Simulation summary

crystal & space group & method & formation energy [eV/atom] \\
\hline
SrTe2 & Pa-3 & r2SCAN+rVV10 & -1.24 \\
SmSb3Se6 & P2_1/m & r2SCAN+rVV10 & -0.77 \\
Ca5Al2Si2N8 & Pbcn & r2SCAN & -1.43 \\
CaHf2Ir3 & P-3m1 & r2SCAN & -0.78 \\
CsTl4Bi2 & Cmmm & r2SCAN+rVV10 & -0.15 \\
CuGe12Si16Sb3 & P1 & r2SCAN & 0.07 \\
GdFeNi4 & Cmmm & r2SCAN & -0.27 \\
Fe3Ni3Pt2 & Fmmm & r2SCAN & -0.23 \\